According to ωB97M-V//ωB97X-D3(BJ), the gas-phase ion-pair dissociation e⁻ + BHFCl → BHCl⁺ + F⁻ + e⁻ (remark: not checked against measurements) has a thermochemical reaction threshold ΔE(0 K) of 11.37 eV.

According to r2SCAN-D4//ωB97X-D3(BJ), FeCl⁻ formation by electron attachment to gas-phase FeOCl with loss of a neutral oxygen atom (remark: not checked against measurements; a ground state's spin is unsure) has a thermochemical reaction threshold ΔE(0 K) of 3.42 eV.

According to ωB97M-V//ωB97X-D3(BJ), the gas-phase ion-pair formation e⁻ + SiCl3(NHtBu) → SiCl3⁻ + NHtBu⁺ (rearranged) + e⁻ (remark: not checked against measurements) has a thermochemical reaction threshold ΔE(0 K) of 6.44 eV.

According to r2SCAN-D4//ωB97X-D3(BJ), e + MoHF → F + MoH+ + 2e (dissociative ionization, gas phase) (remark: not checked against measurements) has a thermochemical reaction threshold ΔE(0 K) of 12.97 eV.

At the PBE0-D3(BJ)//ωB97X-D3(BJ) level, the gas-phase dissociative ionization e⁻ + Ti(NHMe)4 → Ti(NHMe)3⁺ + NHMe + 2 e⁻ (remark: not checked against measurements) shows a thermochemical reaction threshold ΔE(0 K) of 9.16 eV.

At the B2GP-PLYP-D3(BJ)//ωB97X-D3(BJ) level, the gas-phase dissociative ionization e⁻ + NiCl(NH2) → Ni(NH2)⁺ + Cl + 2 e⁻ (remark: not checked against measurements) shows a thermochemical reaction threshold ΔE(0 K) of 11.30 eV.

At the PBE0-D3(BJ)//ωB97X-D3(BJ) level, the gas-phase dissociative electron attachment e⁻ + ZrCl3(StBu) → ZrCl2(StBu) + Cl⁻ (remark: not checked against measurements) shows a thermochemical reaction threshold ΔE(0 K) of 1.45 eV.

At the r2SCAN-D4//ωB97X-D3(BJ) level, the gas-phase electron-impact dissociative ionization SiH₃O + e⁻ → H⁺ + Si(O)H₂ + 2e⁻ (parent molecule: siloxy radical) (remark: not checked against measurements) shows a thermochemical reaction threshold ΔE(0 K) of 14.99 eV.

At the B2GP-PLYP-D3(BJ)//ωB97X-D3(BJ) level, the gas-phase dissociative electron attachment e⁻ + Ga(NEt2)3 → Ga(NEt2)2 + NEt2⁻ (remark: not checked against measurements) shows a thermochemical reaction threshold ΔE(0 K) of 2.56 eV.

According to PBE0-D3(BJ)//ωB97X-D3(BJ), the gas-phase dissociative electron attachment e⁻ + Si(vinyl)F2 → SiF2⁻ + C2H3 (remark: not checked against measurements) has a thermochemical reaction threshold ΔE(0 K) of 1.77 eV.

According to r2SCAN-D4//ωB97X-D3(BJ), the I⁻ + CoOI⁺ (rearranged) ion-pair channel of gas-phase CoOI₂ under electron impact (remark: not checked against measurements; a ground state's spin is unsure; an electronic state is unsure) has a thermochemical reaction threshold ΔE(0 K) of 7.71 eV.

At the r2SCAN-D4//ωB97X-D3(BJ) level, Co(CO)⁻ formation by electron attachment to gas-phase CoH(CO) with loss of a neutral hydrogen atom (remark: not checked against measurements) shows a thermochemical reaction threshold ΔE(0 K) of 1.97 eV.

At the B2GP-PLYP-D3(BJ)//ωB97X-D3(BJ) level, the gas-phase electron-impact dissociative ionization TiBr₄ + e⁻ → Br⁺ + TiBr₃ + 2e⁻ (remark: not checked against measurements) shows a thermochemical reaction threshold ΔE(0 K) of 15.22 eV.

At the r2SCAN-D4//ωB97X-D3(BJ) level, the gas-phase dissociative electron attachment e⁻ + nPrOH → C2H5⁻ + CH2OH (parent molecule: 1-propanol) (remark: not checked against measurements) shows a thermochemical reaction threshold ΔE(0 K) of 3.67 eV.

At the PBE0-D3(BJ)//ωB97X-D3(BJ) level, the gas-phase ion-pair formation e⁻ + Htfac → tfac⁺ (rearranged) + H⁻ + e⁻ (parent molecule: trifluoroacetylacetone (enol), tfac: the neutral radical of the trifluoroacetylacetonato ligand) (remark: not checked against measurements) shows a thermochemical reaction threshold ΔE(0 K) of 12.33 eV.

According to B2GP-PLYP-D3(BJ)//ωB97X-D3(BJ), the gas-phase electron-impact dissociative ionization CCl₃O + e⁻ → Cl⁺ + COCl₂ + 2e⁻ (parent molecule: trichloromethoxy radical) (remark: not checked against measurements) has a thermochemical reaction threshold ΔE(0 K) of 12.07 eV.